crystal & symmetry & case & theory & remark & result \\
\hline
Si & Fd-3m & cleavage through a sheet of Sb on Si sites in the (111) plane, 1.95 Sb per nm² or 1 per 4 primitive cells of the plane, neutral cell, cut between atomic planes 2.36 Å apart & DFT-r2SCAN & - & tensile stress across the cleavage plane when rigidly opened by 2.2 Å 2.17 GPa \\
gaseous LaF3 & - & name: lanthanum trifluoride & B2GP-PLYP-D3(BJ)//ωB97X-D3(BJ) & this method's mean absolute error is over its lab check's limit & adiabatic IP 11.86 eV \\
amorphous InGaZnO$_{4}$ (a-InGaZnO$_{4}$) & - & O atom (bonded to 2 In and 1 Ga; 3.75 Å from the defect) at an O vacancy holding one H (charge +1; as H on metal; the missing O was bonded to 1 Ga and 2 Zn; nearest metals Ga at 1.7 Å, Zn at 2.2 Å, Zn at 2.3 Å, Ga at 3.2 Å and Ga at 3.4 Å) & LAK on r2SCAN geometries & such values missed their lab check; a learned potential made the glass & nuclear quadrupole coupling constant C_Q of ¹⁷O 4.08 MHz \\
wurtzite ZnO with Mg on 16.7% of the cation sites & - & (0001) film at -3% biaxial strain, one quasi-random Zn40Mg8O48 cell, uniform polarization reversal through the layered hexagonal structure & HSE06 on r2SCAN+rVV10 geometries & - & computed E$_{g}$ (at the transition state) 2.75 eV \\
substitutional N at the O site in a-InGaZnO with In:Ga:Zn = 1:3:2 & - & site-averaged & DFT-r2SCAN & a learned potential made the glass; not checked against measurements, and a related check on crystals missed; the RPA puts such levels lower in energy & charge-state transition level (+1/-1) under the CBM 0.98 eV \\
formation of MoO(SiH$_{3}$O)(SiH$_{3}$)F$_{2}$ from MoO$_{2}$F$_{2}$ and Si$_{2}$H$_{6}$ via gas-phase addition & - & - & CCSD(T)//ωB97X-D3(BJ) & not checked against measurements & heat of reaction ΔH at 298 K -55.1 kJ mol⁻¹ \\
gas-phase dissociative electron attachment e⁻ + ScCl2(NHMe) → ScCl2⁻ + NHMe & - & - & r2SCAN-D4//ωB97X-D3(BJ) & not checked against measurements & reaction threshold energy from thermochemistry at 0 K 2.60 eV \\
amorphous Si$_{3}$N$_{4}$ film surface with NH$_{2}$ and NH site densities of 4.3 and 4.3 nm⁻², respectively & - & reaction [CH3O3S]* + HfCl4 → Cl* + [CH3O3S]HfCl3 at a full inhibitor layer of methanesulfonic acid (bound by MeSO3H + NH2* → CH3SO3* + NH3; 3.4 per nm²), surface cell area 1.16 nm², p = 10 Pa & transition-state theory on rev-vdW-DF2//r2SCAN+rVV10 & not checked against measurements; its edge-sharing tetrahedra may be unusually reactive; one patch of a glass that a learned potential made; the slab has a lower form; with estimated vibrations & E$_{a}$,des of the gaseous product at 250 °C (Arrhenius) 0.80 eV; log10 of the desorption rate constant of the gaseous product in s⁻¹ at 250 °C 11.7 \\